First-principles data

GaZnLa in #194 / r2SCAN+rVV10 / G: 48 GPa / Young modulus: 117 GPa
Sn16MoCa47O16 in #139 / r2SCAN / G: 49 GPa / Young modulus: 115 GPa
GaMg15 in #187 / r2SCAN / G: 23 GPa / Young modulus: 57 GPa
NiGe in P4/nmm / r2SCAN / G: 52 GPa / Young modulus: 139 GPa
AuAg2Br6 in #2 / r2SCAN / G: 4 GPa / Young modulus: 10 GPa
Ni4LaSi in #65 / r2SCAN / G: 58 GPa / Young modulus: 154 GPa
Mo6InS8 Chevrel phase / r2SCAN / G: 20 GPa / Young modulus: 55 GPa
Ga7Li3 in #166 / r2SCAN+rVV10 / G: 13 GPa / Young modulus: 37 GPa